When Ca₃Pb (space group Pm3̄m, cubic) is calculated with r²SCAN (remark: doubtful: the average over energy may be far from the value at the Fermi level itself, and can even change the other way), the density of states within about 0.2 eV of the Fermi level is 0.392 states/eV per atom and the mean Fermi velocity is 1.500 10⁵ m/s.
When FeGaO3 (space group R32) (at 4 GPa) is calculated with GGA-PBEsol, the volume is 9.6 Å³/atom.